gas-phase reaction FeBr2 → FeBr + Br | PBE0-D3(BJ) | Fe-Br bond distance to the departing ligand in the reactant complex 2.271 Å | total Mayer-Wiberg bond order to the leaving ligand 0.67 | inverse compliance constant of the breaking bond 207 N/m | q_Bader(LG), reactant (LG = leaving group) -0.58 e | vertical electronic dissociation energy (unrelaxed fragments) 425 kJ/mol